At the HSE06 ΔSCF on r2SCAN+rVV10 geometries level, a Ga atom (in C2H5Ga; bonded to C, and to 4 O of the surface) of the adsorbed product of the step O-H* + O-GaEt2* → (O)2GaEt* + C2H6 (earlier: GaEt3 binds at O-H and loses Et as C2H6) on (010)-oriented β-Ga₂O₃ with a hydroxylated surface (terminal OH: 5.8 × 10¹⁴ cm⁻², bridging OH: 5.8 × 10¹⁴ cm⁻²) (adsorbed at an areal density of 0.73/nm²) (remark: not checked against measurements; the product may have lower forms) shows a ΔEB Ga 2p3/2 relative to GaEt3 in the gas phase, Ga with 3 C neighbours of -0.58 eV.
According to r2SCAN ΔSCF on r2SCAN+rVV10 geometries, a surface Ga atom (bonded to 3 N, and to N of the adsorbate; 0.1 Å below the adsorbate-free surface's top heavy atom) beside reacted NF3 (split into N2 (with N from the slab, on Ga) and 3 × F (on Ga)) on GaN(101̄0) (clean surface) (adsorbed at an areal density of 1.01/nm²) (remark: its lab check passed, but had no case like this; other products may be lower) has a gallium 2p3/2 core-electron binding energy shift (ΔCEBE) from the same level in the substrate of 1.19 eV, an initial-state contribution to the Ga 2p3/2 core-level shift relative to the substrate peak of 1.01 eV and a ΔBE_final(Ga 2p3/2) vs. substrate peak of 0.18 eV.